Relaxed structures from a DFT study of a free-standing 3.04 nm thick (112) film of TaP (I41md); 28 atomic layers, unlike faces with the top one Ta-terminated

They can include metastable forms, forms that only their symmetry keeps from distorting, and reference structures, such as a clean host or a free molecule. Many lattices were held, and may come from another functional.

A film (28 P and 28 Ta atoms), relaxed in PBEsol:
56
Lattice="4.702 0 0 0 6.1641 0 0 0 43.6" pbc="T T F"
P 3.45 1.542 7.533
P 0.076 4.624 7.533
Ta 1.131 2.418 8.062
Ta 2.395 5.5 8.062
P 1.192 0.639 9.763
P 2.335 3.722 9.763
Ta 3.532 1.524 10.092
Ta 4.697 4.606 10.092
P 0.006 2.829 11.912
P 3.52 5.911 11.912
Ta 1.173 0.625 12.284
Ta 2.353 3.707 12.284
P 2.357 1.935 14.072
P 1.17 5.017 14.072
Ta 0.006 2.807 14.432
Ta 3.521 5.889 14.432
P 0.004 1.032 16.227
P 3.522 4.114 16.227
Ta 2.355 1.907 16.59
Ta 1.171 4.989 16.59
P 2.356 0.132 18.383
P 1.171 3.214 18.383
Ta 0.005 1.007 18.745
Ta 3.522 4.089 18.745
P 3.522 2.315 20.54
P 0.004 5.398 20.54
Ta 2.355 0.108 20.901
Ta 1.171 3.19 20.901
P 1.171 1.417 22.697
P 2.355 4.499 22.697
Ta 3.522 2.291 23.058
Ta 0.004 5.373 23.058
P 3.523 0.518 24.851
P 0.004 3.6 24.851
Ta 1.172 1.393 25.215
Ta 2.354 4.475 25.215
P 2.355 2.702 27.012
P 1.172 5.784 27.012
Ta 3.523 0.495 27.367
Ta 0.003 3.577 27.367
P 0.006 1.802 29.158
P 3.521 4.884 29.158
Ta 2.354 2.678 29.533
Ta 1.173 5.76 29.533
P 2.353 0.904 31.343
P 1.174 3.986 31.343
Ta 0.003 1.781 31.663
Ta 3.524 4.863 31.663
P 0.031 0.002 33.423
P 3.496 3.084 33.423
Ta 2.37 0.874 33.899
Ta 1.157 3.956 33.899
P 1.198 2.178 35.845
Ta 3.578 3.078 35.8
P 2.328 5.26 35.845
Ta 4.65 6.16 35.8

A film (28 P and 28 Ta atoms), relaxed in r2SCAN:
56
Lattice="4.702 0 0 0 6.1641 0 0 0 43.6" pbc="T T F"
P 3.429 1.535 7.409
P 0.097 4.617 7.409
Ta 1.127 2.414 7.959
Ta 2.399 5.496 7.959
P 1.193 0.634 9.668
P 2.334 3.716 9.668
Ta 3.531 1.521 9.996
Ta 4.698 4.603 9.996
P 0.001 2.824 11.836
P 3.526 5.906 11.836
Ta 1.178 0.624 12.208
Ta 2.349 3.706 12.208
P 2.353 1.933 14.013
P 1.174 5.015 14.013
Ta 0.001 2.808 14.375
Ta 3.525 5.89 14.375
P 0 1.033 16.187
P 3.526 4.115 16.187
Ta 2.351 1.909 16.549
Ta 1.175 4.991 16.549
P 2.351 0.132 18.36
P 1.175 3.215 18.36
Ta 0 1.009 18.722
Ta 3.526 4.091 18.722
P 3.525 2.315 20.532
P 0.002 5.397 20.532
Ta 2.352 0.109 20.894
Ta 1.175 3.191 20.894
P 1.174 1.415 22.704
P 2.353 4.498 22.704
Ta 3.525 2.292 23.065
Ta 0.001 5.374 23.065
P 3.525 0.516 24.875
P 0.002 3.598 24.875
Ta 1.175 1.393 25.238
Ta 2.352 4.475 25.238
P 2.351 2.699 27.051
P 1.175 5.781 27.051
Ta 3.527 0.495 27.408
Ta 4.701 3.577 27.408
P 0.001 1.8 29.218
P 3.525 4.882 29.218
Ta 2.35 2.678 29.589
Ta 1.177 5.76 29.589
P 2.349 0.902 31.416
P 1.178 3.984 31.416
Ta 4.7 1.783 31.741
Ta 3.529 4.865 31.741
P 0.023 0.007 33.522
P 3.504 3.089 33.522
Ta 2.364 0.885 33.992
Ta 1.163 3.967 33.992
Ta 3.568 3.08 35.904
Ta 4.66 6.162 35.904
P 1.187 2.19 35.97
P 2.339 5.272 35.97

A film (28 P and 28 Ta atoms, net moment 1.6 μB), relaxed in r2SCAN:
56
Lattice="4.702 0 0 0 6.1641 0 0 0 43.6" pbc="T T F"
P 3.43 1.533 7.41
P 0.096 4.615 7.41
Ta 1.128 2.413 7.96
Ta 2.398 5.495 7.96
P 1.192 0.633 9.668
P 2.334 3.715 9.668
Ta 3.53 1.52 9.996
Ta 4.698 4.602 9.996
P 0.002 2.822 11.835
P 3.525 5.904 11.835
Ta 1.178 0.622 12.208
Ta 2.349 3.704 12.208
P 2.353 1.932 14.012
P 1.174 5.014 14.012
Ta 0.001 2.806 14.372
Ta 3.526 5.888 14.372
P 0 1.032 16.185
P 3.526 4.114 16.185
Ta 2.351 1.908 16.547
Ta 1.175 4.99 16.547
P 2.352 0.132 18.358
P 1.175 3.214 18.358
Ta 0 1.009 18.72
Ta 3.526 4.091 18.72
P 3.525 2.315 20.531
P 0.001 5.397 20.531
Ta 2.351 0.109 20.893
Ta 1.175 3.191 20.893
P 1.174 1.415 22.705
P 2.352 4.497 22.705
Ta 3.526 2.292 23.066
Ta 0 5.374 23.066
P 3.526 0.516 24.877
P 0.001 3.598 24.877
Ta 1.176 1.393 25.239
Ta 2.351 4.475 25.239
P 2.352 2.7 27.053
P 1.175 5.782 27.053
Ta 3.528 0.495 27.41
Ta 4.701 3.577 27.41
P 0.002 1.801 29.22
P 3.525 4.883 29.22
Ta 2.35 2.679 29.59
Ta 1.177 5.761 29.59
P 2.347 0.902 31.417
P 1.179 3.984 31.417
Ta 4.697 1.783 31.743
Ta 3.531 4.865 31.743
P 0.019 0.004 33.527
P 3.508 3.086 33.527
Ta 2.356 0.883 33.989
Ta 1.171 3.965 33.989
Ta 4.652 0.006 35.909
Ta 3.576 3.088 35.909
P 1.203 2.196 35.961
P 2.323 5.279 35.961
